First-principles data

| formula | symmetry | case | method | result |
|---|---|---|---|---|
| tetragonal AgI | P4/nmm | (001) in-plane biaxial strain of +1.5% | PBE+D3 | strain energy E_s 0.566 meV atom⁻¹; mean biaxial stress (tension positive) 0.167 GPa |
| Y2In3GaP6 | Pmm2 | at 4 GPa | DFT-PBEsol | lattice parameter a 3.834 Å; lattice constant b 5.406 Å; cell length c 11.38 Å; density ρ 5.475 g/cm³; average distance from each atom to its closest neighbor 2.659 Å; mean distance between the phosphorus site and the 6 closest atoms 2.708 Å |
| K2TaNbO6 | P4mm | (001) in-plane biaxial strain of -1% | DFT-PBE | lattice parameter a 3.971 Å; cell length c 8.348 Å; density ρ 5.651 g/cm³; average distance from each atom to its closest neighbor 2.103 Å; minimum first-shell coordination distance d_min of Nb 1.860 Å; largest Nb–ligand distance in the first coordination shell 2.313 Å |
| HfMoN2 | P-6m2 | (0001) in-plane biaxial strain of +2% | DFT-PBE | volume per atom 11.1 Å3/atom |